potassium iron platinum oxide KFePt3O8 (Cm)
functional: r²SCAN
NN Fe–O separation: 1.94 Å
NN Pt–O separation: 1.97 Å
NN K–O separation: 2.91 Å

La2Ag2Zn15 (R-3m)
functional: r²SCAN
C_abs/V of a small sphere in water (400–700 nm): 13 μm²/μm³
C_abs/V of a small sphere in water (700–1350 nm): 3.8 μm²/μm³

C14H20N2NaO2P (Cc)
functional: r2SCAN+rVV10
m_e* along a: 1.4 m0
effective electron mass in the b direction: 4.8 m0
effective mass of electrons along the ab-plane normal: 32 m0

calcium iridium copper germanide Ca2Ir4CuGe3 (P-4m2)
functional: r²SCAN
modulus of rigidity: 49.8 GPa
Young's modulus E: 135 GPa
Poisson ratio: 0.35
volumetric mass density: 10.7 g/cm^3
bulk modulus of elasticity: 151 GPa
Ranganathan–Ostoja-Starzewski anisotropy index: 0.17

sodium cobalt selenide Na6CoSe4 (P63mc)
functional: r²SCAN
average Na Bader charge: 0.84 e
average Co Bader charge: 0.73 e
average Se Bader charge: -1.44 e

intermetallic Ta5Nb6Pd (Immm)
functional: r²SCAN
imaginary part of the interband dielectric function at 0.5 eV: 108
imaginary part of the interband dielectric function at 0.75 eV: 72
imaginary part of the interband dielectric function at 1 eV: 53
imaginary part of the interband dielectric function at 1.25 eV: 39
imaginary part of the interband dielectric function at 1.5 eV: 29
imaginary part of the interband dielectric function at 2 eV: 23

nickel palladium silicide Ni2PdSi (Cmcm)
functional: HSE06
theoretical VBM–CBM gap: 0.00 eV

C18H30F2O2P2 (P-1)
functional: r2SCAN+rVV10
electron effective mass at 5° from the a axis: 3.9 m0
electron effective mass at 8° from [01−1]: 21 m0

V6O7F5 (P1)
functional: r2SCAN+U
magnetic moment per atom: 0.61 μB/atom

calcium silver aluminum germanide Ca2Ag3AlGe4 (P-4m2)
functional: r²SCAN
DOS(E_F): 0.22 per eV per atom

C14H17N3O4S (P-1)
functional: r2SCAN+rVV10 shifted to the HSE06 gap
long-wavelength refractive index: 1.90
high-frequency dielectric constant ε_∞: 3.61
refractive index n (λ = 589 nm): 2.07
Δn(λ → ∞): 0.633
birefringence at 589 nm: 0.953
direct-transition absorption onset at α = 1 × 10⁴ cm⁻¹: 2.89 eV

yttrium copper oxide Y6Cu11O24 (P-1)
functional: r²SCAN
occupation n_4d per Y atom: 1.1
band center ε_4d − E_VBM of occupied Y states: -3.77 eV
occupation n_3d per Cu atom: 9.1
band center ε_3d − E_VBM of occupied Cu states: -3.54 eV
occupation n_2p per O atom: 5.0
band center ε_2p − E_VBM of occupied O states: -3.52 eV

Ce2CS (R-3m)
functional: HSE06
theoretical VBM–CBM gap: 0.09 eV

Ba3Fe2Ge4O14 (C2)
functional: r2SCAN+U shifted to the HSE06 gap
RI at 589 nm (almost normal to the bc plane): 1.85
refractive index n_b at 589 nm: 1.86
refractive index at 589 nm at 7° to the c axis: 1.94

dysprosium zirconium antimonide DyZrSb (I4/mmm)
functional: r2SCAN+rVV10
elastic modulus c11: 123 GPa
elastic modulus c12: 72.1 GPa
elastic modulus c13: 48.5 GPa
elastic modulus c33: 175 GPa
elastic modulus c44: 47.2 GPa
elastic modulus c66: 69.9 GPa

intermetallic TaNi2Ru (I4/mmm)
functional: r²SCAN
E_form: -0.27 eV/atom